formula & system & functional & remark & short lattice constant of the pseudocubic cell [Å] & second-longest pseudocubic lattice parameter [Å] & largest pseudocubic lattice parameter [Å] \\
\hline
P21/c HfO2 & epitaxially strained to the (001) plane of the polar phase at -1% biaxial strain, in its own lowest-energy orientation & r2SCAN+rVV10 & not checked against measurements & 4.968 & 5.179 & 5.285 \\
monoclinic (P21/c) HfO2 with Sc on 3.12% of cation sites and F on 1.56% of anion sites & unstressed, disorder represented by a single Hf31ScO63F quasirandom cell & LDA & not checked against measurements & 5.051 & 5.138 & 5.217 \\
m-phase HfO2 (P21/c) with a cerium content of 6.25% of all cations & film constrained in plane to the (111) net of the polar phase, biaxially strained by -1%, own lowest-energy orientation, alloy modeled by one Hf30Ce2O64 SQS & r2SCAN & not checked against measurements; the monoclinic phase is strongly distorted & 5.066 & 5.188 & 5.399 \\
P21/c ZrO2 & epitaxially strained to the (111) plane of the polar phase at 0% biaxial strain, in its own lowest-energy orientation & r2SCAN+rVV10 & not checked against measurements; the monoclinic phase is strongly distorted & 5.093 & 5.193 & 5.408 \\
O-deficient monoclinic Hf0.75Zr0.25O2 (P21/c) with 6.25% of O sites vacant and uncompensated & unstressed, disorder represented by a single Hf24Zr8O60 quasirandom cell & HSE06 & not checked against measurements & 5.116 & 5.184 & 5.275 \\
non-polar orthorhombic (Pbcn) HfO2 with Sc on 6.25% of the cation sites, compensating vacancies on 1.56% of the O sites and uncompensated vacancies on 1.56% of the O sites & unstressed, disorder represented by a single Hf30Sc2O62 quasirandom cell & r2SCAN & not checked against measurements & 4.908 & 5.219 & 5.722 \\
antipolar orthorhombic (Pbca) ZrO2 with La on 12.5% of the cation sites and compensating vacancies on 3.12% of the O sites, with the dopants filling adjacent cation planes in turn, normal to the polar phase's b axis & fully relaxed Zr28La4O62 supercell & r2SCAN & not checked against measurements & 5.136 & 5.179 & 5.307 \\
tetragonal (P42/nmc) phase of ZrO2 doped with Zn on 3.12% of cation sites, with 1.56% of the O sites vacant for charge compensation & film constrained in plane to the (001) net of the polar phase, biaxially strained by 0%, own lowest-energy orientation, alloy modeled by one Zr31ZnO63 SQS & r2SCAN+rVV10 & not checked against measurements & 5.058 & 5.080 & 5.264 \\
ZrO2:Mg (3.12 cat%) in the monoclinic P21/c phase with compensating V_O on 1.56% of sites & film constrained in plane to the (001) net of the polar phase, biaxially strained by +3%, own lowest-energy orientation, alloy modeled by one Zr31MgO63 SQS & PBEsol & not checked against measurements & 5.105 & 5.200 & 5.405 \\
antipolar ZrO2 (orthorhombic, Pbca, No. 61) with site occupancies of 6.25% Gd (cation) and 3.12% F (anion) & unstressed, disorder represented by a single Zr30Gd2O62F2 quasirandom cell & r2SCAN+rVV10 & not checked against measurements & 5.055 & 5.114 & 5.281 \\
antipolar orthorhombic (Pbca) HfO2 with Se on 6.25% of the anion sites & fully relaxed Hf32O60Se4 supercell & r2SCAN & not checked against measurements & 5.083 & 5.141 & 5.328 \\
antipolar o-HfO2 (Pbca) with Ti substituted at 6.25% of the cation sites & film constrained in plane to the (111) net of the polar phase, biaxially strained by 0%, own lowest-energy orientation, alloy modeled by one Hf30Ti2O64 SQS & PBEsol & not checked against measurements & 4.980 & 5.033 & 5.210 \\
antipolar o-Hf0.5Zr0.5O2 (Pbca) with Ti substituted at 6.25% of the cation sites & film constrained in plane to the (001) net of the polar phase, biaxially strained by -1%, own lowest-energy orientation, alloy modeled by one Hf15Zr15Ti2O64 SQS & LDA & not checked against measurements & 4.926 & 5.024 & 5.134 \\
Lu-doped antipolar orthorhombic Pbca Hf0.5Zr0.5O2 with 18.8% Lu on the cation sites and 4.69% charge-compensating O vacancies on the O sites & unstressed, disorder represented by a single Hf13Zr13Lu6O61 quasirandom cell & PBEsol & not checked against measurements; a more distorted form of the stress-free antipolar phase is lower & 5.088 & 5.115 & 5.189 \\
antipolar Pbca HfO2 co-doped with 6.25% La and 6.25% Gd on the cation sublattice and charge-compensated by 3.12% vacancies on the O sublattice & unstressed, disorder represented by a single Hf28La2Gd2O62 quasirandom cell & LDA & not checked against measurements & 5.061 & 5.070 & 5.187 \\
tetragonal P42/nmc phase of Hf0.5Zr0.5O2 with Y (6.25% of cation sites) and Ti (3.12% of cation sites), charge-balanced by vacancies on 1.56% of the O sublattice & unstressed, disorder represented by a single Zr15Hf14Y2TiO63 quasirandom cell & PBEsol & not checked against measurements & 5.074 & 5.074 & 5.143 \\